Computed values

Formula, Space group, Functional, Result
C4H12AgCsN2O8S4, C2/c, r²SCAN+rVV10, mean electron mass 0.92 m_e
FePd2F8, C2/m, r²SCAN+U, energy of formation -1.81 eV/atom
Y3In5O12, Ia-3d, DFT (r2SCAN), bulk modulus 141 GPa
Sr2PbHfO6, P2_1/c, DFT (r2SCAN), mean Bader basin volume (Sr) 16.4 Å³; mean Bader basin volume (Pb) 13.3 Å³; mean Bader basin volume (Hf) 9.8 Å³; mean Bader basin volume (O) 14.2 Å³
Sc5Ga2Sn2, Cmce, DFT (r2SCAN), states at the Fermi level 0.50 per eV per atom
BaCe4S8, C2/m, r²SCAN+rVV10, "electrons per atom (filled shells, Ba 5p) 6.0; band centre from the Fermi level (filled shells, Ba 5p) -13.12 eV; electrons per atom (filled shells, Ce 5d) 1.9; electrons per atom (filled shells, Ce 4f) 1.1; band centre from the Fermi level (filled shells, Ce 4f) -0.84 eV; electrons per atom (filled shells, S 3p) 4.7"
CsCdAlF6, Imma, DFT (r2SCAN), "electrons per atom (filled shells, F 2p) 5.7; band centre from the valence band top (filled shells, F 2p) -2.18 eV"
ZrPdCu2, Cmcm, DFT (r2SCAN), nearest neighbours (Cu–Cu) 2.44 Å; nearest neighbours (Zr–Pd) 2.66 Å
Ba2Au15In2, R-3m, DFT (r2SCAN), volume 20.9 Å³/atom
TlBiCuCl6, C2, r²SCAN+rVV10 shifted to the HSE06 gap, refractive index at 589 nm (at 40° from c) 2.08; refractive index at 589 nm (along b) 2.25; refractive index at 589 nm (at 45° from a) 2.54
Mg4Rh3Ag, I4/mmm, DFT (r2SCAN), unscreened plasma energy of free electrons 5.37 eV; least unscreened plasma energy over polarisations 4.97 eV; lowest plasmon 13.92 eV; plasmonic quality −ε1/ε2 at 633 nm 0.54; sunlight absorbed by an opaque piece 36 %; daylight through a 10 nm film 31 %
Cs4RhO4, I4/m, hybrid DFT (HSE06), calculated band gap 2.52 eV
La2Al2Ge, Cmcm, DFT (r2SCAN), field gradient Vzz (Ge) -3.13 ×10²¹ V/m²; field gradient's asymmetry (Ge) 0.01; quadrupole coupling size (Ge) 14.8 MHz; highest NQR line (Ge) 2.47 MHz
GaSnMoO6, P4_2nm, r²SCAN+U, net moment 0.00 μB/atom
RbCeZnS3, Cmcm, r²SCAN+rVV10, energy of formation -1.72 eV/atom
C8H5ClN2O6, P-1, r²SCAN+rVV10, electron density of states mass 8.9 m_e; effective density of conduction states at 300 K 6.7e+20 per cm³; distance to the next conduction band 0.06 eV; hole mass 13 m_e; hole density of states mass 12 m_e; effective density of valence states at 300 K 1e+21 per cm³
YCo6Zn6, Immm, DFT (r2SCAN), resistivity times mean free path along worst axis 24.3 ×10⁻¹⁶ Ω m²; spin polarisation of current 77 %
Cs2PuBr4Cl2, C2/m, r²SCAN+rVV10 shifted to the HSE06 gap, calculated onset above band gap 0.03 eV; onset of direct absorption at 10 per μm 3.45 eV; direct absorption at 589 nm 0.00 per μm; efficiency of an ideal solar cell 0.5 μm thick by direct absorption 11.7 %
FePd2Pt, P4/mmm, DFT (r2SCAN), interband ε2 (3 eV) 12; interband ε2 (5 eV) 5.2
YRuB, P-6m2, DFT (r2SCAN), interband ε2 (0.5 eV) 55; interband ε2 (0.75 eV) 76; interband ε2 (1 eV) 33; interband ε2 (1.25 eV) 22; interband ε2 (1.5 eV) 20; interband ε2 (2 eV) 24
Mg2NF, I41/amd, r²SCAN + spin-orbit coupling, valence spin splitting 0.00 meV; valence spin splitting coefficient α 0.00 eV Å; conduction spin splitting 0.00 meV; conduction spin splitting coefficient α 0.00 eV Å
C7H4N2O2S2, P2_1/c, r²SCAN+rVV10 shifted to the HSE06 gap, refractive index at long wavelengths 2.07; electronic permittivity 4.27; refractive index at 589 nm 2.25; birefringence at long wavelengths 0.669; birefringence at 589 nm 0.885; Abbe number 5.2
TlPt2Se3, P-3m1, DFT (r2SCAN), shear modulus 18.7 GPa; Young's modulus 46.9 GPa; Poisson ratio 0.25; density 9.51 g/cm³; hydrostatic bulk modulus 22.6 GPa; universal anisotropy index 3.5
Cs11Tl6Cl29, C2/m, hybrid DFT (HSE06), calculated band gap 2.47 eV